First-principles data

## MoV3O8 [C2/m]
r2SCAN results
remark: doubtful: two programs disagree under PBEsol
maximum site-projected spin moment: 1.511 Bohr magnetons

## Cd1 Mg2 S1 Se2 [No. 36]
r2SCAN results
unit-cell parameter a: 12.54 Å
length of lattice vector b: 7.262 Å
lattice parameter c: 6.805 Å
ρ: 3.761 g cm⁻³
average distance from each atom to its closest neighbor: 2.504 Å